tetragonal Ir4 Mg3 Ta1 (P4/mmm), V_Mg^{×} defect (site 1 of 3), calculated in a cell of 32 atoms by DFT (PBEsol) => density of states within about 0.4 eV of the Fermi level 0.356 states/eV per atom
monoclinic As1 Au1 Te1 (100) (C2/m), 11.5 Å slab by DFT (PBEsol) (remark: doubtful) => work function 4.50 eV
monoclinic Cd1 Hg1 Te4 Zn2 (Pm) by PET-MAD-S 1.6 (machine-learned potential) => volume 31.8 Å³ per atom
hexagonal Ba2 Mg2 O1 Sb2 (P6_3/mmc), V_Ba^{×} defect (3-fold site), calculated in a cell of 42 atoms by vdW-DF2 (remark: doubtful: the moment doesn't fit the electron count, so bands are partly filled on this k-mesh) => theoretical widest gap near the Fermi level 1.088 eV, theoretical gap between filled and empty levels 0.000 eV
rhombohedral Al1 Ca1 Cu1 Zn1 (R3m), V_Cu^{×} defect, calculated in a cell of 32 atoms by DFT-LDA => density of states within about 0.4 eV of the Fermi level 0.433 states/eV per atom
Hf4PdGa (P4/mcc), Cd substituting for Pd, 1 in 4 by hybrid DFT (HSE06) => density of states within about 0.4 eV of the Fermi level 0.800 states/eV per atom
orthorhombic Cu1 Rb1 S3 U1 (Cmcm), Se_S defect (5-fold site), 1-in-18 replacement by DFT-LDA (remark: doubtful: it includes the strain energy of another functional's geometry) => substitution energy 0.54 eV
orthorhombic Co1 Zr4 (Ibam) by DFT-LDA => density of states within about 0.2 eV of the Fermi level 1.389 states/eV per atom
orthorhombic B1 Nb1 W1 (001) (Cmcm), 7.9 Å slab by DFT (r2SCAN) => surface energy 3.85 J/m²
monoclinic Ga4 O8 V1 (C2/m), Co_Ga defect (4-fold site), 1-in-8 replacement by r²SCAN+rVV10 => theoretical widest gap near the Fermi level 0.669 eV, theoretical gap between filled and empty levels 0.593 eV
orthorhombic Mo5 Pt10 Ta1 (Immm) by DFT (r2SCAN) => density 17.64 g/cm³, mean distance to the nearest neighbour 2.725 Å, lattice constant a 7.731 Å, lattice constant b 7.809 Å, lattice constant c 8.145 Å, mean distance from Mo to its 12 nearest neighbours 2.787 Å
monoclinic In2 Pt2 Sr1 (010) (C2/m), 8.8 Å slab by r²SCAN+SOC => density of states within about 0.2 eV of the Fermi level 0.510 states/eV per atom
rhombohedral K4 Sb2 Zn1 (R-3m), Cu_Zn defect, 1-in-4 replacement by r²SCAN0 => net spin moment of the cell 1 μB, largest spin moment on one atom 0.245 μB
Sr6ZnBi2 (P31m), neutral Sr vacancy (11-fold site), 27-atom cell, from the pure elements by PET-OMat-S (machine-learned potential) => formation energy 0.97 eV
cubic Cr1 W3 (110) (Fm-3m), 4.4 Å slab by DFT (r2SCAN) => surface energy 3.26 J/m²
orthorhombic Al2 O4 Sr1 (Ama2) by AM05 (remark: doubtful: it includes the strain energy of another functional's geometry) => formation energy -3.11 eV per atom [measured: Al2 O4 Sr1 (α, P21): formation enthalpy -2338.9 kJ/mol, or -3.463 eV/atom (298 K)]
A15 W by vdW-DF-cx => density of states within about 0.4 eV of the Fermi level 0.441 states/eV per atom
orthorhombic Cd6 S5 Se1 (C222) by r²SCAN+D3(BJ)-ATM => volume 25.6 Å³ per atom
RhAg7 (Fm-3m), neutral Ag vacancy (next to 12 Ag), 32-atom cell, Ag-rich by hybrid DFT (HSE06) (remark: doubtful: it includes the strain energy of another functional's geometry) => formation energy 0.74 eV
tetragonal Co4 Fe4 Ni1 Pt1 (P4mm), Mn_Fe defect (site 1 of 4), 1-in-16 replacement by r²SCAN+rVV10 => density of states within about 0.4 eV of the Fermi level 0.448 states/eV per atom, spin polarisation near the Fermi level -42.12 %, net spin moment of the cell 80.64 μB, largest spin moment on one atom 3.444 μB
tetragonal Ni1 Ru1 Sc2 (P4/mmm), Au_Ni defect, 1-in-8 replacement by DFT (r2SCAN) => lattice constant a 3.216 Å, lattice constant c 6.262 Å, mean distance from the doped site to its 8 nearest neighbours 2.828 Å, change in volume per atom 1.543 %
hexagonal Al1 Co5 (10-10) (P-62m), 14.9 Å slab by DFT (r2SCAN) => theoretical band gap 0.00 eV
monoclinic O6 Sr1 Ta2 (010) (C2/m), 7.7 Å slab by r²SCAN+rVV10 => theoretical band gap 4.25 eV [measured: bulk O6 Sr1 Ta2 (phase not stated): band gap 4.4 eV (powder)]
tetragonal Nb1 Ni1 Si2 (P4/nmm) by DFT (PBEsol) => volume 13.5 Å³ per atom